First-principles data

orthorhombic MgCd$_{3}$Se$_{2}$Te$_{2}$ (Cmm2, orthorhombic) by hybrid DFT (HSE06) => calculated bandgap 1.74 eV
tetragonal Co$_{2}$Ni$_{2}$GeSi (P4mm, tetragonal) by hybrid DFT (HSE06) => calculated bandgap 0.00 eV
hexagonal BaLiSi (P6$_{3}$/mmc, hexagonal) by DFT (r2SCAN) => calculated bandgap 0.00 eV
Cu3Au-type TiIr$_{3}$, biaxially strained by +1% in the (111) plane by hybrid DFT (HSE06) => calculated bandgap 0.00 eV
rock-salt thallous bromide by DSH => calculated bandgap 3.53 eV [expt.: TlBr (CsCl type, Pm-3m): band gap 2.7 eV (approximate)]
rhombohedral Be$_{2}$CdZn$_{2}$S$_{5}$ (R3m, rhombohedral), biaxially strained by +1% in the (11$\bar{2}$0) plane by hybrid DFT (HSE06) => calculated bandgap 3.10 eV
tetragonal CaZnAl$_{6}$ (P4/mmm, tetragonal) by DFT (PBEsol) => calculated bandgap 0.00 eV
TiMoSTe3 (Cm) by hybrid DFT (HSE06) => calculated bandgap 0.38 eV
B3 beryllium selenide by hybrid DFT (HSE06) => calculated bandgap 3.52 eV [expt.: band gap 4.0 eV]
triclinic BaBS$_{3}$ (P1, triclinic) by mBEEF => calculated bandgap 2.13 eV
half-Heusler TiIrAs, under an applied pressure of 8 GPa by DFT (r2SCAN) => calculated bandgap 1.19 eV
orthorhombic ordered In$_{0.8}$Ga$_{0.2}$As (Imm2, orthorhombic), -1% uniaxial deformation along [100] by HSE12s => calculated bandgap 0.56 eV [expt.: In0.8Ga0.2As (alloy, F-43m): band gap 0.51 eV (film, 300 K, direct; epitaxial single crystal on (100) GaAs, n = 1e17-1e18 cm-3, electroreflectance)]
trigonal C$_{5}$Ge$_{4}$Si$_{3}$ (P3m1, trigonal) by sX-LDA => calculated bandgap 0.00 eV
YAgTe2 (P212121) by DD-r2SCANH => calculated bandgap 1.46 eV
Cs5AuO2S (P4/mmm) by hybrid DFT (HSE06) => calculated bandgap 2.33 eV
Eu2CdBi2 (Cmc21) by DFT (PBEsol) => calculated bandgap 0.00 eV